Va_O in MgO (charge +1, spin 1/2, about Oh symmetry, nucleus: Mg with 6 O at 2.09 to 2.14 Å, 2.91 Å from the atom with the most spin, mean of 24 alike) was studied in HSE06 hybrid DFT (remark: the isotropic part lacks core polarization), where its A_iso(²⁵Mg) equals -0.41 MHz and its axial component b of the ²⁵Mg hyperfine tensor (A_∥ = A_iso + 2b) equals -0.05 MHz.